Calculated properties

Task: estimate the optB88-vdW//rev-vdW-DF2 result for the reaction N2H4* → NH2NH* + H* on Ir(111) precovered with 2.5 Me-amd per nm² (1.61 nm² cell, Me-amd: N,N'-dimethylacetamidinate) (remark: not checked against measurements).
Answer: reaction energy with each species adsorbed separately -0.10 eV